{"formula": "P diffusion along the coincidence interface of Rh(111) with β-Si3N4(0001)", "case": "matched at 25:3 surface cells, rotated by 30°, Si3N4 strained by 2% and 2%", "xc": "DFT-PBEsol", "remark": "the same calculation in r2SCAN missed its lab check; an idealized interface", "energy penalty for substitutional occupancy by P relative to its most stable state there [eV]": 0.00, "energy of the P_Rh–V_Rh pair relative to the most stable P state there [eV]": 0.73, "excess energy of interstitial or interstitialcy P over the most favorable P state there [eV]": 1.12}